Calculated properties

Task: estimate the HSE06 hybrid DFT result for Ca at the Ba position (site 2 of 2) in Ba₃Sc₂BiO₉ [P3̄m1, trigonal] (1 out of 6).
Answer: density of states within about 0.4 eV of the Fermi energy 0.471 states/eV per atom

Task: estimate the HSE06 hybrid DFT result for Sn at the As position in Sr₂Ni₂As₂N [C2/m, monoclinic] (1 out of 8).
Answer: density of states within about 0.4 eV of the Fermi energy 0.397 states/eV per atom

Q: What does r2SCAN meta-GGA give for a neutral Ba-site vacancy (16-fold site) in Ba₄SrGaAl₅ [P6̄m2, hexagonal] (44 atoms per supercell)?
A: The density of states within about 0.4 eV of the Fermi energy is 0.644 states/eV per atom.

Q: What does DFT-LDA give for Mn₂Fe₅Co [I4/mmm, tetragonal]?
A: The density of states within about 0.4 eV of the Fermi energy is 1.388 states/eV per atom, the spin polarisation near the Fermi level is 23.57 % and the maximum site-projected spin moment is 1.976 μB.

Task: estimate the DFT (PBEsol) result for Co at the Cu position in Sr₃Ni₄Cu₄ [I4̄2m, tetragonal] (1 out of 12).
Answer: density of states within about 0.4 eV of the Fermi energy 0.675 states/eV per atom, spin polarisation near the Fermi level -21.21 %, total spin magnetic moment of the cell 2.462 μB and maximum site-projected spin moment 1.603 μB

Q: What does HSE06 hybrid DFT give for In at the Ag position (13-fold site) in Pd₂Ag₇ [P6̄2m, hexagonal] (1 out of 21)?
A: The density of states within about 0.4 eV of the Fermi energy is 0.264 states/eV per atom.

Q: What does DFT-LDA give for a neutral Si vacancy in La2Co2Si [R-3m] (35-atom cell)?
A: The density of states within about 0.4 eV of the Fermi energy is 1.100 states/eV per atom.

Task: estimate the BEEF-vdW result for Sc₆C₂Bi₃ [I4/mmm, tetragonal].
Answer: density of states within about 0.4 eV of the Fermi energy 0.397 states/eV per atom

Task: estimate the HSE06 hybrid DFT result for a neutral Ge-site vacancy in Ge₃Si [R3̄, rhombohedral] (64 atoms per supercell).
Answer: density of states within about 0.4 eV of the Fermi energy 0.120 states/eV per atom

Q: What does DFT (PBEsol) give for BaHfP₂ [C2/m, monoclinic]?
A: The density of states within about 0.4 eV of the Fermi energy is 0.223 states/eV per atom, the Hill-averaged shear modulus GH is 45.70 GPa, the Hill-averaged Young's modulus is 114.7 GPa, the Poisson's ratio (Hill) is 0.255, the longitudinal wave velocity of the polycrystalline aggregate is 4.564 km/s and the polycrystalline transverse sound velocity is 2.618 km/s.

Task: estimate the r²SCAN+SOC result for Y2VIr3 [R-3m].
Answer: density of states within about 0.4 eV of the Fermi energy 0.568 states/eV per atom

Q: What does HSE06 hybrid DFT give for LaLuNi₂Sn [Cmmm, orthorhombic]?
A: The density of states within about 0.4 eV of the Fermi energy is 0.411 states/eV per atom.

Task: estimate the HSE06 hybrid DFT result for In₃Ga₃P₂Sb₄ [Cm, monoclinic].
Answer: density of states within about 0.4 eV of the Fermi energy 0.048 states/eV per atom

Q: What does HSE06 hybrid DFT give for Al at the Sn position in Zr₃SnN [Cmcm, orthorhombic] (1 out of 6)?
A: The density of states within about 0.4 eV of the Fermi energy is 0.374 states/eV per atom.

Q: What does DFT (PBEsol) give for Hf substituting for W (site 2 of 3) in NbW6Mo [Cmmm] (1 in 24)?
A: The density of states within about 0.4 eV of the Fermi energy is 0.437 states/eV per atom.

Q: What does mBEEF give for Ga substituting for Si (site 1 of 2) in Zr2Si [P31m] (1 in 9)?
A: The density of states within about 0.4 eV of the Fermi energy is 0.827 states/eV per atom.

Q: What does HSEsol give for a neutral Ge-site vacancy (10-fold site) in Ta₁₀Ge₅Si [F222, orthorhombic] (32 atoms per supercell)?
A: The density of states within about 0.4 eV of the Fermi energy is 0.252 states/eV per atom.

Task: estimate the HSE06 hybrid DFT result for La substituting for Sc in Sc4TiN4 [I4/m] (1 in 16).
Answer: density of states within about 0.4 eV of the Fermi energy 0.342 states/eV per atom

Task: estimate the rMS-RPBEl result for Sn₃PtS₅Te₃ [Cm, monoclinic].
Answer: density of states within about 0.4 eV of the Fermi energy 0.189 states/eV per atom

Task: estimate the DFT-LDA result for IrCuAl2 [Cmme].
Answer: density of states within about 0.4 eV of the Fermi energy 0.089 states/eV per atom

Q: What does HSE06 hybrid DFT give for Ge at the C position in antiperovskite Ni₃ZnC (1 out of 8)?
A: The density of states within about 0.4 eV of the Fermi energy is 0.310 states/eV per atom.

Q: What does HISS give for a neutral Cu self-interstitial in Zr₂Cu₂Si₂AsP [P4mm, tetragonal] (32 atoms per supercell)?
A: The density of states within about 0.4 eV of the Fermi energy is 0.164 states/eV per atom.

Q: What does rMS-RPBEl give for Ni₂BiSbO₈ [Imm2, orthorhombic]?
A: The density of states within about 0.4 eV of the Fermi energy is 0.117 states/eV per atom, the spin polarisation near the Fermi level is 83.71 % and the maximum site-projected spin moment is 1.003 μB.

Task: estimate the HSE06 hybrid DFT result for CrIr₃ [Pm3̄m, cubic].
Answer: density of states within about 0.4 eV of the Fermi energy 0.514 states/eV per atom, spin polarisation near the Fermi level 35.73 % and maximum site-projected spin moment 2.920 μB